{"formula": "ZB GaAs", "case": "O dopant on an As site next to a Ga vacancy defect, N↑ − N↓ equivalent to 1 μB at q = -1 and 0 μB at q = -2", "xc": "HISS", "remark": "from an extrapolated curve; such barriers missed their lab check, and real ones can be far lower", "classical electron trapping barrier from configuration-coordinate potential energy curves, defect charge -1 before capture [eV]": 0.29}
{"formula": "Si-I", "case": "substitutional Te dopant next to a substitutional Te dopant, charge +1, spin 1/2, about C3v symmetry, nucleus: Si with 4 Si at 2.34 to 2.36 Å, 5.75 Å from the atom with the most spin, mean of 3 alike", "xc": "DD-PBE0 on HSE06 geometries", "remark": "probably depends on the cell's size", "local spin population from Voronoi analysis [electrons]": 0.005}
{"formula": "hcp Co", "case": "substitutional vanadium dopant next to a monovacancy, ground-state configuration along the migration path", "xc": "GGA-PBEsol", "remark": "a rival form or path lies close; the same calculation in RPBE missed its lab check", "minimum principal component of the elastic dipole tensor (positive = expansive) [eV]": -5.5, "P2, elastic dipole tensor eigenvalue with P1 ≤ P2 ≤ P3 (positive for expansion) [eV]": -4.9, "largest principal value of the elastic dipole tensor (positive for lattice expansion) [eV]": -3.3}
{"formula": "amorphous phase of In-Ga-Zn-O with 1:3:2 cation stoichiometry", "case": "Ga atom (bonded to 4 O at 1.82 to 1.91 Å), pristine structure from quench run 6", "xc": "r²SCAN", "remark": "such values missed their lab check; a learned potential made the glass", "C_Q(⁷¹Ga) [MHz]": 17.2, "electric field gradient asymmetry parameter": 0.32}
{"formula": "α-cristobalite SiO₂(101) with a single-silanol surface concentration of 4.9 × 10¹⁴ cm⁻²", "case": "reaction O-H* + SiMe4 → O-SiMe3* + CH4 (first ligand exchange), cell area 1.63 nm²", "xc": "RPBE//r2SCAN+rVV10", "remark": "r2SCAN+rVV10 missed its lab check on barriers", "activation energy from the adsorbed state [eV]": 2.07, "relative energy of the TS (separated reactants = 0) [eV]": 2.30, "Ea,rev (from adsorbed products) [eV]": 3.20, "overall energy barrier including desorption (largest rise from any state to a subsequent one) [eV]": 2.30}
{"formula": "hydroxylated monoclinic HfO2(-111), with 2.3 terminal OH and 2.3 bridging OH per nm²", "case": "reaction O-H* + Ni(iPr-amd)2 → O-Ni(iPr-amd)* + HiPr-amd (first ligand exchange; iPr-amd = N,N'-diisopropylacetamidinato), 1.31 nm² cell", "xc": "RPBE//r2SCAN+rVV10", "remark": "not checked against measurements", "energy of reaction between isolated reactants and isolated products [eV]": 0.28, "reaction energy from separated reactants to separated products, best site found [eV]": 0.50, "product-complex energy relative to the separated reactants (products adsorbed, not yet desorbed) [eV]": 1.13, "energy needed to release the adsorbed product into the gas phase [eV]": -0.85}
{"formula": "clean cubic TaN(100) in a distorted geometry", "case": "surface Ta atom (bonded to 5 N, and to O of the adsorbate; 0.4 Å below the adsorbate-free surface's top heavy atom) beside reacted SiMe3(OMe) (split into C3H9Si (on N) and CH3O (on Ta)), 0.65 nm⁻² coverage", "xc": "PBEsol ΔSCF on r2SCAN+rVV10 geometries", "remark": "its lab check passed, but had no case like this; the thin slab distorts; the surface is metastable, as it has a lower form; the slab is probably too thin, so it may be 0.4 eV off; other products may be lower", "Ta 4f7/2 chemical shift referenced to the substrate's own Ta 4f7/2 line [eV]": 0.11}
{"formula": "gaseous BHCl2", "case": "name: dichloroborane", "xc": "binary-encounter-Bethe (BEB) theory on G0W0 levels//ωB97X-D3(BJ)", "remark": "not checked against measurements", "Maxwellian electron-impact ionization rate coefficient at Te = 2 eV [m³/s]": 1.1e-16, "Maxwellian electron-impact ionization rate coefficient at Te = 3 eV [m³/s]": 1.3e-15, "Maxwellian electron-impact ionization rate coefficient at Te = 5 eV [m³/s]": 1e-14, "Maxwellian electron-impact ionization rate coefficient at Te = 10 eV [m³/s]": 5.8e-14}